First-principles data

Compound; Symmetry; System; Theory; Remark; Result
CuNiSbS3; P212121; (010) surface, 7.4 Å film; DFT-r2SCAN; -; "mean distance to the nearest neighbour 2.237 Å; distance between the film's outermost nuclei 5.935 Å; shortest distance between two atoms 2.110 Å"
Fe4Si2Tm; P4_2/mnm, no. 136; -; DFT-PBEsol; -; computed band gap 0.00 eV
N2W (10-11) surface; P6_422, no. 181; 11.9 Å film; DFT-PBEsol; -; surface energy 1.67 J/m2
theta-CuGa2 (001) surface; P4/mmm, no. 123; 11.5 Å film; DFT-PBEsol; -; surface energy 1.06 J/m2
NbFe2In; Fm-3m; (110) surface, 4.3 Å film; DFT-r2SCAN; -; work function 4.42 eV
Ge2Sb3SiTe9; Cm, no. 8; -; MACE-MPA-0 (machine-learned potential); doubtful: it includes the strain energy of another functional's geometry; formation energy -0.09 eV/atom
NZnZr2 (11-20) surface; R-3m, no. 166; 8.1 Å film; HISS+SOC; -; work function 3.12 eV
AgBiSr2 (110) surface; Fm-3m, no. 225; 8.4 Å film; HSE12s; doubtful: it includes the strain energy of another functional's geometry; surface energy 0.52 J/m2